First-principles data

crystal; space group; case; functional; non-dissociative N2 adsorption energy with the RPBE functional [eV]
TaP; I41md; (112) surface; RPBE; -0.82
SeTeY2(01-12) surface; #160; -; RPBE; -1.29
Mg4Ni4RuRh3In4; P-43m; (110) surface; RPBE; -0.82
La2NiCu2; Cmcm; (010) surface; RPBE; -0.89
PTc2(1 0 1) surface; #62; -; RPBE; -0.48
Y2OsPtAl2; Pmc21; (011) surface; RPBE; -0.89
Fe8Ga(0001) surface; #164; -; RPBE; -0.15
O4Ti5(1 3 0) surface; #87; -; RPBE; -1.88
MoMnP; P-62m; (11-21) surface; RPBE; -0.32
Ca2CoGe5La4(0 0 1) surface; #11; -; RPBE; -2.23
B2PrRu2(1 1 1) surface; #70; -; RPBE; -0.87
Bi3RhSe8Y12(1 3 2) surface; #12; -; RPBE; -0.50
BaLi4Zn(10-10) surface; #187; -; RPBE; -0.65
YOs2B2; Fddd; (111) surface; RPBE; -1.08
AlCoNb(0 0 1) surface; #63; -; RPBE; -1.09
AlMoSi(11-21) surface; #153; -; RPBE; -0.66
OsIr; P4/nmm; (102) surface; RPBE; -0.32
GaGe2Ru2Sm3(0 1 0) surface; #63; -; RPBE; -0.60
BCoW(2 1 0) surface; #62; -; RPBE; -0.53
Al12Ru4Y3(10-10) surface; #194; -; RPBE; -0.70
BiHf3Ru4(1 1 0) surface; #229; -; RPBE; -0.90
ZrCo2Ge2; I4/mmm; (001) surface; RPBE; -0.46
FeMoP(2 1 0) surface; #62; -; RPBE; -0.35
B2Co2RuSm(1 1 1) surface; #65; -; RPBE; -0.90